Calculated properties

Within r2SCAN, monoclinic HNaTe (C2) (remark: doubtful) is found to have a formation energy of -0.49 eV per atom.
Within r2SCAN, tetragonal intermetallic Zr4MoAl3 (I4/mmm) is found to have a density of states within about 0.2 eV of the Fermi level of 0.540 states/eV per atom.
rhombohedral intermetallic Zr3Bi2 (R-3m) was studied in OFR2, where its calculated band gap equals 0.00 eV.
tetragonal calcium aluminum telluride CaAl2Te4 (P4/nbm) (under biaxial strain of +0.5% in the (001) plane) was studied in WC, where its energy relative to the unstrained cell equals 0.205 meV/atom and its mean in-plane stress, positive in tension equals 0.297 GPa.
InSn (P-1) was studied in SevenNet-0 (machine-learned potential) (remark: doubtful), where its volume equals 27.8 Å³ per atom.
Cr3Si-type Nb3Sb (under biaxial strain of -1.2% in the (110) plane) was studied in r2SCAN, where its density of states within about 0.2 eV of the Fermi level equals 0.527 states/eV per atom, its energy relative to the unstrained cell equals 5.222 meV/atom and its mean in-plane stress, positive in tension equals -3.857 GPa.
orthorhombic barium copper hafnium sulfide BaCu2HfS4 (I222) (uniaxially strained by -2.4% along [100]) was studied in PBEsol, where its volume equals 22.5 Å³ per atom.
Within r2SCAN, cubic barium strontium gold antimonide BaSrAuSb (F-43m) is found to have a volume of 33.1 Å³ per atom.
rhombohedral Pb3S4SeSn2 (R3m) (under biaxial strain of -0.8% in the (0001) plane) was studied in PBEsol, where its calculated band gap equals 0.00 eV.
Within rMS-RPBEl, Hf2IrRh (Fm-3m) is found to have a formation energy of -0.91 eV per atom.
Within PBEsol, monoclinic Ag2PbSSiTe3 (Cm) is found to have a volume of 28.0 Å³ per atom.
trigonal F6LiRbTe (P312) was studied in PET-MAD-S 1.6 (machine-learned potential), where its volume equals 17.8 Å³ per atom.
CuSnAsSe (R3m) was studied in PBEsol+SOC, where its density of states within about 0.2 eV of the Fermi level equals 0.112 states/eV per atom.
monoclinic Mg3Se3TeZn (Cm) was studied in r2SCAN, where its highest zone-centre vibration of the computed cell equals 313.6 cm⁻¹ and its energy of mixing from Zn4Se3Te and Mg4Se3Te in the Cm structure equals 9.815 meV/atom.
Within r2SCAN, tetragonal yttrium nickel copper silicide YNiCuSi2 (I-4m2) is found to have a formation energy of -0.75 eV per atom.
Within HSE06, NiAs-type VP (P63/mmc) (started as NiAs type) is found to have a calculated band gap of 0.00 eV.